Simulation summary

| formula | case | theory | shortest Ru–Zr distance [angstrom] |
|---|---|---|---|
| ruthenium incorporated at one Si lattice site 5.6 Å beneath the ZrSi2(021) surface (Si-terminated) | axes labelled so that c < a < b, relaxed Ru sits off its lattice site | rev-vdW-DF2 | 2.84 |